Computed values

ordered Hf0.75Zr0.125Ti0.125 (No. 38) | r2SCAN meta-GGA | absolute value of eQV_zz/h at the titanium nucleus 9.59 MHz | maximum titanium nuclear quadrupole resonance (NQR) frequency 2.05 MHz